We ran DFT-r2SCAN on CsKPtH<sub>2</sub> (space group R3m) and found that its calculated minimum direct band gap is 2.598 eV.